First-principles data

crystal	space group	method	result
NaInSnO₄	#26	at 0 K, r2SCAN+rVV10	largest clamped electro-optic coefficient 1.06 pm/V; maximum n³r (clamped) 7.3 pm/V; constant-strain n³r normalised by the permittivity along the field for the most favourable direction 0.66 pm/V
Mg2GaSbN4	Pmn21	at 0 K, r2SCAN+rVV10	largest clamped electro-optic coefficient 1.57 pm/V; maximum n³r (clamped) 18.9 pm/V; constant-strain n³r normalised by the permittivity along the field for the most favourable direction 1.93 pm/V
wurtzite-stannite copper cadmium germanium sulfide	-	at 0 K, r2SCAN+rVV10	largest clamped electro-optic coefficient 2.75 pm/V; clamped Pockels figure of merit n³r maximised over direction 63.3 pm/V; maximum ratio of clamped n³r to the dielectric constant in the field direction 6.02 pm/V
AlSiCN	#156	at 0 K, r2SCAN+rVV10	largest clamped electro-optic coefficient 1.38 pm/V; maximum n³r (clamped) 17.0 pm/V; constant-strain n³r normalised by the permittivity along the field for the most favourable direction 1.66 pm/V